DFT results

compound & space group & case & method & remark & result & experiment \\
\hline
monoclinic Li1 Mn1 O6 Si2 & C2/c & - & PBE+U & - & largest single-site spin moment (m$_{max}$) 3.880 μB & - \\
orthorhombic Nb1 O4 V1 & Cmmm & under 16 GPa pressure & PBE+U & - & calculated E$_{gap}$ 0.00 eV & - \\
orthorhombic Bi2 Cd1 Ga2 & Cmmm & in the CdAl$_2$Bi$_2$ lattice & vdW-DF2 & - & density of states N(E) averaged over approximately E$_F$ ± 0.2 eV 0.532 states/eV per atom & - \\
glaserite-type K$_3$NaCr$_2$O$_8$ & - & uniaxial strain ∥ [0001]: +2% & PBEsol & - & lowest ω$_{opt}$(Γ) (< 0 if imaginary) 17.77 cm⁻¹; mean high-frequency relative permittivity 2.832; long-wavelength index of refraction (isotropic average) 1.683; signed birefringence (n$_ε$ − n$_ω$) 0.006 & unstrained K3NaCr2O8 (hexagonal, P-3m1): refractive index = 1.7361 (at 589 nm, along c) \\
Mo1 Nb2 Re1 S7 Se1 & - & free-standing 2D crystal, in-plane ε$_{xx}$ = ε$_{yy}$ = +3% & PBEsol & doubtful & work function φ 5.52 eV & - \\
GeSe & - & sheet, +0.75% uniaxial strain along a shortest lattice vector & revTPSS & - & conduction band minimum below the vacuum level 3.35 eV & - \\
orthorhombic Ba2 F6 Mn1 & Cmce & - & PBE+U & - & ΔH$_f$ -3.76 eV per atom & - \\
orthorhombic Cs3 Ge4 Li1 & Pnma & - & PBE+D3(BJ) & - & harmonic mean of the directional hole effective masses 0.678 m_0 & - \\
monoclinic Al8 As5 P3 & Pm & uniaxial strain ∥ [001]: -2.4% & MS2 & - & harmonic mean of the directional hole effective masses 0.333 m_0 & - \\
NaLiCl2 & P4/mmm & - & PBEsol & - & calculated E$_{gap}$ 5.43 eV & - \\
orthorhombic Ni1 Ru3 & Immm & under 3 GPa pressure & PBEsol & - & average volume per atom 12.7 A^3/atom & - \\
HfO2 & P42/nmc & -0.75% biaxial strain in the (001) plane & HSE06@PBE & - & calculated smallest direct gap 6.560 eV & unstrained HfO2 (phase not stated): smallest direct gap = 5.9 eV \\
wurtzite magnesium sulphide & P6$_3$mc & - & PBEsol & - & shear modulus (VRH average) 16.85 GPa; aggregate Young's modulus Y (VRH) 45.90 GPa; C$_{11}$ 81.03 GPa; C$_{12}$ 48.01 GPa; C$_{13}$ 43.43 GPa & - \\
monoclinic Hf1 O8 Si2 Sn1 & Pm & (001)-plane biaxial strain: +3% & PBEsol & - & average volume per atom 10.3 A^3/atom & - \\
trigonal Mo1 Se4 Sn1 & P$\bar{3}$m1 & - & rev-vdW-DF2 & - & cell parameter a 3.632 Å; lattice parameter c 12.13 Å; density ρ 6.355 g/cc; avg. NN distance r$_{NN}$ 2.644 Å & - \\
monoclinic O6 Si2 Sn1 & C2 & - & rigid-ion Morse (force field) & doubtful: it relaxed to a cell whose proportions differ from the given one's by over 8% & average volume per atom 14.8 A^3/atom & - \\
trigonal cadmium germanium diarsenide & P3m1 & under 2 GPa pressure & CHGNet 0.3.0 (machine-learned potential) & - & average volume per atom 25.7 A^3/atom & - \\
Al3AsSb2 & Imm2 & - & PBE & - & ΔH$_f$ -0.26 eV per atom & - \\
trigonal C2 In1 V1 & P3m1 & P3m1-ordered, unlike-pair fraction 40% & SevenNet-l3i5 (machine-learned potential) & doubtful: a label or description may not fit the structure that was computed & relative energy vs. the P3m1 ordering with 20% heteroatomic pairs 24.12 meV/atom & - \\
orthorhombic O8 Ti3 W1 & C222 & - & PBE & - & ΔH$_f$ -2.70 eV per atom & - \\
YCu4Al8 & I4/mmm & +2% biaxial strain in the (100) plane & PBE & - & average volume per atom 15.8 A^3/atom & - \\
tetragonal O6 Pb2 Ru1 Ti1 & I4/m & - & PBEsol & - & density of states N(E) averaged over approximately E$_F$ ± 0.2 eV 0.584 states/eV per atom & - \\
monoclinic Mn2 O7 Si1 Te1 & Cm & - & PBEsol & - & cell parameter a 6.320 Å; lattice parameter b 8.139 Å; lattice parameter c 5.070 Å; density ρ 4.819 g/cc; avg. NN distance r$_{NN}$ 1.813 Å; angle β between the conventional lattice vectors a and c 93.66 deg & - \\
cubic Cd1 Ga4 Mg1 O8 & F$\bar{4}$3m & - & PBEsol+D3(BJ) & - & calculated smallest direct gap 2.074 eV & - \\